Calculations on the reaction Ru(C6H6)(chd)* → Ru(C6H6)* + chd* on Ru(10-15) precovered with 1.2 chd per nm² (1.69 nm² cell, chd: 1,3-cyclohexadiene) with RPBE//rev-vdW-DF2 (remark: DFT didn't follow the whole path; it binds differently on the clean surface) yield a change in transition-state energy from the clean surface, with both energies relative to the gas of 0.69 eV.
With r2SCAN+rVV10//rev-vdW-DF2, we obtain for the CH3CH2OH* → CH3CHOH* + H* step on Mo(110) with a PhCH3 precoverage of 1.1 nm⁻² (1.75 nm² cell) (remark: the same calculation in rev-vdW-DF2 missed its lab check on clean surfaces' barriers; the clean surface's cell may differ in width) a change in transition-state energy from the clean surface, with both energies relative to the gas of 0.14 eV.
With rev-vdW-DF2, we obtain for the reaction Rh(MeCp)(chd)* → Rh(chd)* + (MeCp)* on Rh(111) precovered with 1.3 (MeCp) per nm² (1.57 nm² cell, chd: 1,3-cyclohexadiene) (remark: this method missed its lab check on clean surfaces' barriers; the clean surface's value is doubtful; the saddle is mainly another motion than the bond's breaking) a change in transition-state energy from the clean surface, with both energies relative to the gas of 0.59 eV.